{"formula": "SiOCH model surface of methylated a-SiO2 (2.8 Si-CH3/nm², 1.4 OH/nm²)", "case": "reaction O-H* + Ru(EtCp)2 → O-Ru(EtCp)* + EtCpH (Ru(EtCp)2 = bis(ethylcyclopentadienyl)ruthenium) at a full inhibitor layer of hexamethyldisilazane (bound by SiMe3(NHSiMe3) + H* → SiC3H9* + SiC3H11N; 0.7 per nm²), 1.45 nm² periodic slab model", "xc": "r2SCAN+rVV10", "remark": "not checked against measurements; one patch of a glass that a learned potential made; the slab may have a lower form", "transition-state energy referenced to the reactants at infinite separation [eV]": 1.76, "E_TS − E_IS, with the adsorbed state as initial state (IS) [eV]": 2.48, "ΔE‡ shift of the TS level by the inhibitor (inhibited − uninhibited, best site on each) [eV]": 0.58, "energy of the adsorbed products relative to the separated reactants [eV]": 0.93, "ΔE, separated reactants → separated products [eV]": 2.53}